Compound; Case; Method; Remark; Q_Bader of O (ground state) [e]; QTAIM charge of O in the presence of the core hole, including the hole's charge [e]
α-cristobalite SiO2(101) with OSiMe3 and OH coverages of 2.4 and 2.4 nm⁻²; "surface O atom (bonded to H and Si, and to Al of the adsorbate; 3.4 Å below the adsorbate-free surface's top heavy atom) beside intact adsorbed AlEt3, surface coverage 0.61 nm⁻²"; r2SCAN on r2SCAN+rVV10 geometries; one of several forms of this termination; -1.53; -1.06